crystal & system & theory & remark & mean length of the stretching bonds [Å] \\
\hline
adsorbate-free Si(111)-2×2 surface with adatoms & band of the Si-H stretch of SiH bonded to three Si (mixed with the antisymmetric Ge-H stretch of GeH3 bonded to Si; one mode per cell) at the reacting site after the step GeH4(g) → GeH3* + H* (at an adatom and the nearest rest atom (bare Si and bare Si)), 1.5 nm² cell & DFT (PBEsol) & the product may have lower forms & 1.508 \\